Simulation summary

cubic hafnium monocarbide (Fm-3m), migration of the palladium interstitial by r2SCAN → Bader charge of Pd in the lowest-energy configuration -1.01 e, m_Pd, lowest-energy state 0 μB, defect relaxation volume in the ground state 21.3 Å^3, shortest Pd-C distance in the lowest-energy state 2.15 angstrom, shortest Pd-Hf distance in the lowest-energy state 2.53 angstrom
Pd on Ni's site in amorphous Ni50Zr50, mean over sites by r2SCAN (remark: a learned potential made the glass) → net Bader charge of Pd -1.71 e, volume of the Bader basin of Pd 23.4 Å^3, magnetic moment of Pd 0 μB, nearest-neighbour distance from Pd 2.62 angstrom
tetragonal Nb4N3 (I4/mmm), migration of the palladium interstitial by r2SCAN → Bader charge of Pd in the lowest-energy configuration -1.12 e, m_Pd, lowest-energy state 0 μB, defect relaxation volume in the ground state 15.5 Å^3, shortest Pd-Nb distance in the lowest-energy state 2.40 angstrom, shortest Pd-N distance in the lowest-energy state 3.08 angstrom